[r²SCAN] orthorhombic BaCuS2ScTe (space group Cmcm): theoretical density = 4.76 g/cm3, E_hull (compound itself excluded from the hull) = 83 meV atom⁻¹, cohesive energy = 4.66 eV per atom
[r2SCAN+rVV10] tetragonal La2MgSi2 (space group P4/mbm): theoretical density = 4.71 g/cm3, E_hull (compound itself excluded from the hull) = -52 meV atom⁻¹, cohesive energy = 4.71 eV per atom, electronic density of states at the Fermi level N(E_F) = 0.37 per eV per atom
[r²SCAN] monoclinic N4ThTi2 (space group Pm): theoretical density = 6.97 g/cm3, cohesive energy = 6.50 eV per atom
[GGA-PBE] hexagonal samarium(III) oxide (space group P-3m1): theoretical density = 7.73 g/cm3, E_hull (compound itself excluded from the hull) = 40 meV atom⁻¹ [experimental value: Sm2O3 (phase not stated): density 7.43 g/cm³ (288 K, pycnometry)]